First-principles data

[DFT (PBE)] WP (P-6m2, #187), biaxial ε_∥ = -3%, (0001) plane: lowest zone-centre optic mode frequency (negative when imaginary) = 404.5 cm⁻¹
[DFT (PBE)] Sc3In2N5 (I4/mmm, #139): calculated band gap = 0.38 eV
[r2SCAN meta-GGA] Fe4Sn2O9F2 (C2/m): largest single-site spin moment (m_max) = 4.030 μB
[B3LYP] La2YLuO6 (P3m1, #156): calculated lowest direct band-gap energy E_dir = 6.189 eV
[PET-MAD-S 1.6 (machine-learned potential)] ZnHgTe2 (P-4m2, #115), biaxial ε_∥ = +1%, (001) plane: cell volume per atom = 32.0 Å^3/atom
[DFT (PBE)] Ni2SiO4 (Fd-3m), no spin: lattice parameter along the a axis = 8.115 Å, calculated density = 5.207 g cm⁻³, average nearest-neighbor distance = 1.795 Å; vs experiment: Ni2SiO4 (spinel, Fd-3m): a = 8.02 Å (high-pressure phase), density 5.35 g/cm³ (298 K, X-ray)
[DFT (PBE)] Al2GeO5 (Pnma), on the lattice of Al2SiO5: calculated band gap = 3.97 eV
[rev-vdW-DF2] Ge2BiSbSe5 (R3m, #160), biaxial ε_∥ = +0.5%, (0001) plane: cell volume per atom = 26.4 Å^3/atom
[PBE+D3(BJ)] LuScO2Br2 (P4mm), -1.2% biaxial strain in the (001) plane (remark: without LO-TO splitting): ω_max(Γ) = 601 cm⁻¹
[vdW-DF] L12 Fe3Al (Pm-3m): cell volume per atom = 12.7 Å^3/atom
[DFT (PBEsol)] Li6CS (P-6m2, #187), biaxial ε_∥ = -1.5%, (0001) plane (remark: doubtful): lattice parameter along the a axis = 3.911 Å, unit-cell parameter c = 7.186 Å, average nearest-neighbor distance = 2.154 Å, minimum distance from C to its nearest neighbors = 2.083 Å, distance from C to its farthest first-shell neighbor = 2.491 Å
[DFT (PBE)] In3AlO6 (R3), +1.8% shear strain between [1-100] and [0001] (remark: doubtful): reciprocal of the direction-averaged inverse hole effective mass = 1.691 m_0